Computed values

An O atom (bonded to 5 Zn at 1.87 to 2.22 Å) in amorphous In-Ga-Zn oxide (In:Ga:Zn = 1:3:6) (defect-free, quenched sample 7) was studied in HSE06 on r2SCAN geometries (remark: such values missed their lab check; a learned potential made the glass), where its C_Q(¹⁷O) equals 3.62 MHz.

Within HSE06 on r2SCAN geometries, an O atom (bonded to 2 In and 2 Ga at 1.93 to 2.20 Å) in amorphous In-Ga oxide (In:Ga = 2:1) (defect-free, quenched sample 5) (remark: such values missed their lab check; a learned potential made the glass) is found to have a C_Q(¹⁷O) of 1.29 MHz.

Within r2SCAN meta-GGA, an O atom (neighbours Zn at 1.93 Å (which has 4 O), Zn at 1.98 Å (4 O), Zn at 1.99 Å (4 O), In at 2.39 Å (5 O); 2.51 Å from the defect) at interstitial H (charge -1; as H on metal; nearest metals In at 1.8 Å, In at 2.1 Å, Zn at 2.2 Å, Zn at 2.4 Å and Zn at 3.2 Å) in amorphous indium gallium zinc oxide with an atomic ratio of In:Ga:Zn = 1:1:4 (remark: such values missed their lab check; a learned potential made the glass; usually not the lowest form at this charge) is found to have a C_Q(¹⁷O) of -1.88 MHz and an asymmetry ηQ of the quadrupole coupling tensor of 0.32.

An O atom (bonded to 4 In; 3.13 Å from the defect) at an O vacancy (charge 0; the missing O was bonded to 2 In and 1 Ga; nearest metals In at 1.4 Å, Ga at 1.8 Å, In at 2.9 Å, In at 3.3 Å and Zn at 3.5 Å) in amorphous In-Ga-Zn oxide (In:Ga:Zn = 3:1:1) was studied in HSE06 on r2SCAN geometries (remark: such values missed their lab check; a learned potential made the glass; includes a lasting rearrangement of the glass), where its C_Q(¹⁷O) equals 2.50 MHz.

Within r2SCAN meta-GGA, an O atom (bonded to 3 Ga; 2.78 Å from the defect) at an O vacancy (charge +2; the missing O was bonded to 3 Ga; nearest metals Ga at 2.2 Å, Ga at 2.5 Å, Ga at 2.6 Å, Ga at 3.1 Å and Zn at 3.1 Å) in amorphous Ga-Zn mixed oxide with a molar Ga-to-Zn ratio of 5:1 (remark: such values missed their lab check; a learned potential made the glass) is found to have a C_Q(¹⁷O) of 4.33 MHz and an asymmetry ηQ of the quadrupole coupling tensor of 0.51.

Within r2SCAN meta-GGA, an O atom (bonded to 3 In and 1 Zn at 1.95 to 2.26 Å) in amorphous In-Zn mixed oxide with a molar In-to-Zn ratio of 2:1 (quenched, defect-free, sample ID 6) (remark: such values missed their lab check; a learned potential made the glass) is found to have a C_Q(¹⁷O) of 2.15 MHz and an asymmetry ηQ of the quadrupole coupling tensor of 0.73.

Within r2SCAN meta-GGA, an O atom (bonded to 2 In and 2 Zn at 1.94 to 2.44 Å) in amorphous In-Zn oxide (In:Zn = 1:2) (defect-free, quenched sample 6) (remark: such values missed their lab check; a learned potential made the glass) is found to have a C_Q(¹⁷O) of 2.80 MHz and an asymmetry ηQ of the quadrupole coupling tensor of 0.39.

Within LAK on r2SCAN geometries, an O atom (bonded to 1 In and 2 Ga; 3.29 Å from the defect) at interstitial H (charge -1; as H on metal; nearest metals Ga at 1.7 Å, In at 2.1 Å, Ga at 2.5 Å, Ga at 3.1 Å and Ga at 3.4 Å) in amorphous In-Ga mixed oxide with a molar In-to-Ga ratio of 1:2 (remark: such values missed their lab check; a learned potential made the glass; usually not the lowest form at this charge) is found to have a C_Q(¹⁷O) of 2.73 MHz.